DFT results

Compound & Symmetry & Functional & Volume [A^3/atom] \\
\hline
tetragonal Zn$_4$Pd$_3$Ir & #123 & PBEsol & 13.6 \\
orthorhombic Cd$_2$Cl$_3$Br & #25 & PET-OMat-S+D3(BJ) (machine-learned potential) & 26.8 \\
triclinic AuSrF$_5$ & #2 & PET-MAD-S 1.6 (machine-learned potential) & 16.9 \\
tetragonal Ti$_4$Si$_3$Pd & #123 & HSE06 & 14.5 \\